{"formula": "clean Ge(111)-(2×2) adatom reconstruction", "case": "reaction SiH2I2(g) → SiH2I* + I* (dissociative adsorption; SiH2I goes to the Ge rest atom and I to the Ge adatom) at an adatom and the nearest rest atom (bare Ge and bare Ge), 1.66 nm² cell", "xc": "RPBE//r2SCAN+rVV10", "remark": "not checked against measurements", "adsorption energy before reaction (negative if bound) [eV]": 0.20, "reaction energy (from the separated reactants to the product) [eV]": -0.70}
{"formula": "clean (10-10) face of AlN", "case": "reaction C3H8(g) → CH(CH3)2* + H* (dissociative adsorption; CH(CH3)2 goes to the Al atom and H to the N atom) at two bonded surface atoms (bare Al and bare N), 1.23 nm² cell", "xc": "HSE06-D3(BJ)//r2SCAN+rVV10", "remark": "not checked against measurements", "adsorption energy before reaction (negative if bound) [eV]": -0.70, "reaction energy (from the separated reactants to the product) [eV]": -1.76}
{"formula": "low-cristobalite SiO2(101) carrying 4.9 single silanol (≡Si–OH) sites per nm²", "case": "etch step (*O)SiF2(CH3) + H2O(g) → *OH + SiF2(CH3)(OH)(g) (H2O breaking the last Si-O back bond), 1.63 nm² cell", "xc": "rev-vdW-DF2//r2SCAN+rVV10", "remark": "not checked against measurements", "adsorption energy before reaction (negative if bound) [eV]": -0.64, "reaction energy (from the separated reactants to the separated products) [eV]": 0.30, "reaction energy (from the separated reactants to the adsorbed products, before desorption) [eV]": -0.35, "desorption energy of the gaseous product [eV]": 0.65}
{"formula": "AlOF in amorphous form", "case": "ligand transfer F* + SiCl(CH3)3 → Cl* + SiF(CH3)3, which hands Cl to a top Al atom (originally bonded to 4 F and 2 O), 1.39 nm² cell", "xc": "ωB97M-V//r2SCAN+rVV10", "remark": "not checked against measurements; one site of one small amorphous model; the starting site has a lower form", "adsorption energy before reaction (negative if bound) [eV]": -0.70, "reaction energy (from the separated reactants to the separated products) [eV]": -0.10, "reaction energy (from the separated reactants to the adsorbed products, before desorption) [eV]": -1.38, "desorption energy of the gaseous product [eV]": 1.29}
{"formula": "HfF4 in amorphous form", "case": "ligand transfer F* + Al(C2H5)3 → C2H5* + AlF(C2H5)2, which hands C2H5 to a top Hf atom (originally bonded to 6 F), 1.39 nm² cell", "xc": "RPBE//r2SCAN+rVV10", "remark": "not checked against measurements; one site of one small amorphous model", "adsorption energy before reaction (negative if bound) [eV]": 0.16, "reaction energy (from the separated reactants to the separated products) [eV]": 0.33, "reaction energy (from the separated reactants to the adsorbed products, before desorption) [eV]": -0.26, "desorption energy of the gaseous product [eV]": 0.59}
{"formula": "clean GaAs(110)", "case": "reaction AsH3(g) → AsH2* + H* (dissociative adsorption; AsH2 goes to the Al atom and H to the As atom) at two bonded surface atoms (bare Al and bare As), 1.35 nm² cell", "xc": "RPBE//r2SCAN+rVV10", "remark": "not checked against measurements", "adsorption energy before reaction (negative if bound) [eV]": -0.21, "reaction energy (from the separated reactants to the product) [eV]": 0.24, "reaction energy (from the separated reactants to the product, at the best site found) [eV]": -0.32}
{"formula": "hydroxylated (111) surface of bixbyite-type In2O3, bearing 3.4 bridging OH groups per square nanometre", "case": "reaction OH* + EtOH → OEt* + H2O (surface group's replacement), 1.78 nm² cell", "xc": "RPBE//r2SCAN+rVV10", "remark": "not checked against measurements", "adsorption energy before reaction (negative if bound) [eV]": -0.36, "reaction energy (from the separated reactants to the separated products) [eV]": 0.22, "reaction energy (from the separated reactants to the adsorbed products, before desorption) [eV]": -0.19, "desorption energy of the gaseous product [eV]": 0.41}
{"formula": "hydrogen-passivated (2×1) reconstruction of the germanium (001) surface, outside the reaction site", "case": "reaction SiHCl3(g) → SiHCl2* + Cl* (dissociative adsorption; SiHCl2 goes to the Ge atom and Cl to the Sn atom) at neighbouring atoms of two dimers in one row (bare Ge and bare Sn), 2.56 nm² cell", "xc": "RPBE//r2SCAN+rVV10", "remark": "not checked against measurements", "adsorption energy before reaction (negative if bound) [eV]": 0.38, "reaction energy (from the separated reactants to the product) [eV]": -0.60}